Simulation summary

At the r2SCAN+rVV10//rev-vdW-DF2 level, CH3CH(CH3)CH2C(CH3)CH3 adsorbed on Ru(0001) (remark: the same calculation in rev-vdW-DF2 missed its lab check) shows an energy of formation from CH$_4$(g) and H$_2$(g) of 3.93 eV.
At the r²SCAN level, the N_O defect in amorphous InGaZnO$_4$ with a low mass density of 5.53 g cm⁻³ (at an O site originally bonded to Zn at 2.07 Å, In at 2.09 Å, In at 2.15 Å, Zn at 2.17 Å, Fermi level at the conduction band minimum, against ½N2 and ½O2) (remark: a learned potential made the glass; not checked against measurements, and a related check on crystals missed; one site in one model) shows a formation energy in charge state +1 of 5.54 eV and a formation energy in charge state -1 of 4.24 eV.
At the optB88-vdW//rev-vdW-DF2 level, MoF on Mo(110) with 7.1 preadsorbed N atoms per nm² (1.12 nm² of surface per periodic cell) (remark: the same calculation in rev-vdW-DF2 missed its lab check on clean surfaces) shows a reaction energy of formation from solid molybdenum, gaseous HF and gaseous H$_2$ of -0.96 eV and a ΔE$_{ads}$ relative to the clean surface (positive = weaker adsorption) of -0.47 eV.
According to optB88-vdW//rev-vdW-DF2, star-C4 adsorbed on Ir(111) (star-C4: three bare carbon atoms around a fourth) (remark: the same calculation in rev-vdW-DF2 missed its lab check) has an energy of formation from CH$_4$(g) and H$_2$(g) of 7.44 eV.
According to r2SCAN+rVV10//rev-vdW-DF2, atomic Si adsorbed on Rh(211) precovered with 20.6 Si per nm² (1.07 nm² cell) (remark: the same calculation in rev-vdW-DF2 missed its lab check on clean surfaces; the surface itself rearranges; the layer rearranges into a lower form than its reference; an adsorbed state may be short-lived; the layer has a lower arrangement that the search missed; the slab's lower magnetic state isn't used) has an energy of formation from SiH$_4$(g) and H$_2$(g) of 0.11 eV and a ΔE$_{ads}$ relative to the clean surface (positive = weaker adsorption) of 2.73 eV.
At the optB88-vdW//rev-vdW-DF2 level, a SiCl adsorbate on Si-terminated CoSi$_2$(111) bearing 10.8 O atoms nm⁻² (1.12 nm² of surface per periodic cell) (remark: the same calculation in rev-vdW-DF2 missed its lab check on clean surfaces; the surface itself rearranges; the layer rearranges into a lower form than its reference; an adsorbed state may be short-lived; the layer has a lower arrangement that the search missed; may include a further rebuilding of the surface) shows an energy of formation from SiH$_4$(g), HCl(g) and H$_2$(g) of -1.14 eV and a ΔE$_{ads}$ relative to the clean surface (positive = weaker adsorption) of 0.14 eV.
At the HSE06 level, the H2O/2OH defect from one additional water molecule in amorphous In-Ga-Zn-O (cation composition 4:1:1) (at a site beside a void where it rests at charge 0 as two hydroxyls, with O bonded to In at 2.06 Å, In at 2.18 Å, and O bonded to Zn at 1.98 Å, In at 2.10 Å, Fermi level at the conduction band minimum, against water vapour) (remark: a learned potential made the glass; not checked against measurements, and a related check on crystals missed; without dispersion; one site in one model; includes a lasting rearrangement of the glass) shows a formation energy in charge state 0 of -1.93 eV.